amorphous Si$_{3}$N$_{4}$ film surface with NH$_{2}$ and NH site densities of 4.3 and 4.3 nm⁻², respectively, Mo(CO)6 adsorbed on a full inhibitor layer of acetic acid (bound by AcOH + NH2* → C2H3O2* + NH3; 4.3 per nm²), less one molecule per cell,, lateral cell area 1.16 nm², under 10 Pa of gas by transition-state theory on optB88-vdW//r2SCAN+rVV10 (remark: not checked against measurements; one patch of a glass that a learned potential made; the slab has a lower form; with estimated vibrations) -> log10 of the equilibrium site occupancy (fraction of sites) by the intact molecule at 250 °C, neglecting reactions -6.0
clean (110) surface of molybdenum, N,N-dimethylaniline adsorbed, lateral cell area 1.12 nm², under 10 Pa of gas by transition-state theory on rev-vdW-DF2//r2SCAN+rVV10 (remark: this method missed its lab check on desorption) -> log10 of the equilibrium site occupancy (fraction of sites) by the intact molecule at 250 °C, neglecting reactions 0.0
amorphous SiO$_{2}$ surface bearing 4.1 OH groups per nm², bis(2,4-dimethylpentadienyl)ruthenium adsorbed, lateral cell area 1.45 nm², under 10 Pa of gas by transition-state theory on optB88-vdW//r2SCAN+rVV10 (remark: not checked against measurements; one patch of a glass that a learned potential made; the slab has a lower form) -> log10 of the equilibrium site occupancy (fraction of sites) by the intact molecule at 250 °C, neglecting reactions -0.7
amorphous Al$_{2}$O$_{3}$ surface bearing 7.2 OH groups per nm², MoO2Cl2 adsorbed on a full inhibitor layer of acetylacetone (enol) (bound by Hacac + OH* → C5H7O2* + H2O; 3.6 per nm²), lateral cell area 1.11 nm², under 10 Pa of gas by transition-state theory on HSE06-D3(BJ)//r2SCAN+rVV10 (remark: not checked against measurements; one patch of a glass that a learned potential made; the slab has a lower form; with estimated vibrations) -> log10 of the equilibrium site occupancy (fraction of sites) by the intact molecule at 400 °C, neglecting reactions -9.9
amorphous Ta2O5 with 4.7 OH per nm², bis(ethylcyclopentadienyl)ruthenium adsorbed on a full inhibitor layer of aniline (bound by aniline + OH* → C6H6N* + H2O; 3.9 per nm²), less one molecule per cell,, 1.27 nm² cell, gas at 10 Pa by transition-state theory on HSE06-D3(BJ)//r2SCAN+rVV10 (remark: not checked against measurements; crowded by its periodic images; one patch of a glass that a learned potential made; the slab has a lower form; with estimated vibrations) -> log10 of the equilibrium site occupancy (fraction of sites) by the intact molecule at 250 °C, neglecting reactions -7.5
clean (0001) surface of ruthenium, tetrakis(dimethylamido)titanium adsorbed on a full inhibitor layer of bis(dimethylamino)dimethylsilane (bound by SiMe2(NMe2)2 → SiC6H17N2* + ½ H2; 1.9 per nm²), lateral cell area 1.57 nm², under 10 Pa of gas by transition-state theory on rev-vdW-DF2//r2SCAN+rVV10 (remark: not checked against measurements; with estimated vibrations) -> log10 of the equilibrium site occupancy (fraction of sites) by the intact molecule at 250 °C, neglecting reactions -10.5
bare TiN(100), tricarbonyl(trimethylenemethane)ruthenium adsorbed on a full inhibitor layer of benzenethiol (bound by PhSH → C6H5S* + ½ H2; 2.8 per nm²), 1.78 nm² cell, gas at 10 Pa by transition-state theory on r2SCAN+rVV10 (remark: not checked against measurements; its electronic state is in doubt; with estimated vibrations) -> log10 of the equilibrium site occupancy (fraction of sites) by the intact molecule at 250 °C, neglecting reactions -9.4
amorphous HfO$_{2}$ surface bearing 6.7 OH groups per nm², bis(cyclopentadienyl)ruthenium adsorbed, lateral cell area 1.19 nm², under 10 Pa of gas by transition-state theory on HSE06-D3(BJ)//r2SCAN+rVV10 (remark: not checked against measurements; one patch of a glass that a learned potential made) -> log10 of the equilibrium site occupancy (fraction of sites) by the intact molecule at 250 °C, neglecting reactions -1.2
clean (111) surface of copper, RuO4 adsorbed on a full inhibitor layer of (dimethylamino)dimethyl(octyl)silane (bound by SiMe2(nOct)(NMe2) → SiC12H28N* + ½ H2; 1.3 per nm²), less one molecule per cell,, lateral cell area 1.48 nm², under 10 Pa of gas by transition-state theory on r2SCAN+rVV10 (remark: not checked against measurements; with estimated vibrations) -> log10 of the equilibrium site occupancy (fraction of sites) by the intact molecule at 250 °C, neglecting reactions 0.0
clean (110) surface of tungsten, MoO2Cl2 adsorbed on a full inhibitor layer of (dimethylamino)trimethylsilane (bound by SiMe3(NMe2) → SiC5H14N* + ½ H2; 2.0 per nm²), lateral cell area 1.48 nm², under 10 Pa of gas by transition-state theory on optB88-vdW//r2SCAN+rVV10 (remark: not checked against measurements; with estimated vibrations) -> log10 of the equilibrium site occupancy (fraction of sites) by the intact molecule at 400 °C, neglecting reactions -2.2
Si(100)-2×1:H, with a single H on every dimer atom, MoCl5 adsorbed on a full inhibitor layer of butylphosphonic acid (bound by BuPO3H2 + H* → PC4H10O3* + H2; 5.1 per nm²), less one molecule per cell,, lateral cell area 1.18 nm², under 10 Pa of gas by transition-state theory on r2SCAN+rVV10 (remark: not checked against measurements; with estimated vibrations) -> log10 of the equilibrium site occupancy (fraction of sites) by the intact molecule at 400 °C, neglecting reactions -8.5
AlN(0001) surface terminated by NH$_{2}$ on three quarters of the top Al and by NH$_{3}$ on the remaining quarter, MoOCl4 adsorbed, lateral cell area 1.00 nm², under 10 Pa of gas by transition-state theory on optB88-vdW//r2SCAN+rVV10 (remark: not checked against measurements; an electron probably moves on adsorption; the adsorbed molecule is an ion; the polar slab has an unscreened field) -> log10 of the equilibrium site occupancy (fraction of sites) by the intact molecule at 250 °C, neglecting reactions -4.0
pristine NiSi(010) in the Pnma setting, where b is the smallest lattice parameter, (dimethylamino)trimethylsilane adsorbed, lateral cell area 1.13 nm², under 10 Pa of gas by transition-state theory on rev-vdW-DF2//r2SCAN+rVV10 (remark: not checked against measurements; the slab has a lower form) -> log10 of the equilibrium site occupancy (fraction of sites) by the intact molecule at 250 °C, neglecting reactions -3.4